Simulation summary

When the gas-phase reaction Hf(NHEt)(NMe2)3 → Hf(NH2)(NMe2)3 + C2H4 is calculated with ωB97M(2)//PBE0-D3(BJ) (remark: not checked against measurements), the molar enthalpy of reaction, Δ_rH_m, at 298 K is 68.5 kJ mol⁻¹.
We ran DFT-r2SCAN on the C interstitial at SiO2/4H-SiC interfaces on the two polar faces (3.3 Å into the amorphous SiO2 from interface 1, the Si face, (0001), of 4H-SiC against SiO2, bonded to 1 O + 1 Si at charge +2, bonded to 1 O + 2 Si at charge -2, Fermi level at the VBM of 4H-SiC, against graphite) (remark: one site in one model; not checked against measurements) and found that its E_f (q = +1) is 4.53 eV.
We ran scalar-relativistic CCSD(T) on an isolated neutral Tc–La atom pair (lowest state found, impact parameter b = 0, vs. E_cm) (remark: not checked against measurements; less sure, as one determinant describes the pair poorly) and found that its minimum interatomic separation R_min in a collision at 1000 eV is 0.714 angstrom.
When an N dangling bond (backed by three Ga) near the interface of Al2O3 on GaN(0001) (1.1 Å into the GaN from interface 2, the N face, (000-1), of GaN against Al2O3, total charge 0, reaction: among the atoms of N• + H2, a step that breaks N-H and forms N-H) is calculated with r2SCAN+rVV10 (remark: one path at one site in one model; not checked against measurements), the initial-state energy relative to the isolated neutral dangling bond and gas-phase H2 is 0.14 eV, the final-state energy relative to the isolated neutral dangling bond and gas-phase H2 is 0.14 eV and the reaction energy for infinitely separated reactants and products is -0.14 eV.